Calculated properties

The Ba_{Hf}–S_{O} complex in monoclinic HfO2 was studied in HSE06, where its binding energy (positive if they attract) (Fermi level at mid-gap) equals 0.66 eV and its binding energy (positive if they attract) (Fermi level at the conduction band's bottom) equals 0.54 eV.